{"formula": "amorphous SiO_x network with stoichiometry x = 1.75 (represented by Si₄₀O₇₀)", "case": "reaction Si-O + HBr → Si-Br + H-O of one molecule with one Si-O bond, for one representative 1.62 Å Si–O bond, attacked Si coordinated by 4 O, leaving O by 2 Si, Si–O–Si angle 127°", "xc": "r²SCAN+rVV10", "remark": "the glass is a bond-switching model; rough, as the saddle's unstable mode wasn't resolved; the attacked bond doesn't fully break", "zero-point vibrational energy (ZPVE) correction to the saddle-point energy relative to the free molecule and the gas-free glass [eV]": 0.11}
{"formula": "a-CaMgSi₂O₆", "case": "reaction Ca-O + H2 → Ca-H + H-O of one molecule with one Ca-O bond, a single bond of length 2.31 Å selected for low TS energy, target Ca bound to 6 O, departing O bound to 1 Si plus 2 Ca at 108° and 132° from the bond", "xc": "r²SCAN+rVV10", "remark": "a learned potential made the glass; other bonds change too; the attacked bond doesn't fully break", "zero-point vibrational energy (ZPVE) correction to the saddle-point energy relative to the free molecule and the gas-free glass [eV]": 0.16, "ZPVE contribution to the reaction energy ΔEr (w.r.t. the gas-phase reactant and guest-free glass) [eV]": 0.17}